## Pd (Fm-3m), at 5 GPa
DFT (PBEsol) results
a-axis lattice constant: 3.844 Å
D_calc: 12.45 g/cc
average nearest-neighbor distance ⟨d_NN⟩: 2.718 Å
minimum first-shell distance around Pd: 2.718 Å
largest Pd–ligand distance in the first coordination shell: 2.718 Å
ΔV/V: -2.276 %
lab value: Pd (cubic, Fm-3m) at ambient pressure: density 12.02 g/cm³ (293 K); Pd (fcc, Fm-3m) at ambient pressure: a = 3.89 Å (298 K)

## Fe3Zn (Fm-3m), at 5 GPa
DFT (PBEsol) results
a-axis lattice constant: 5.657 Å
D_calc: 8.547 g/cc
average nearest-neighbor distance ⟨d_NN⟩: 2.449 Å
mean bond length between the Zn site and its 8 nearest neighbours: 2.449 Å